Calculations on the MgIn2GeN4 (110) surface (I-42m, #121) with HSE06, as a correction to r2SCAN+rVV10 yield a HSE06 ionization potential of 6.09 eV and an EA (HSE06, most stable surface) of 3.97 eV. With r2SCAN, with the LDA for the positron, we obtain for beta-Rh2As a positron bulk lifetime τb of 111 ps.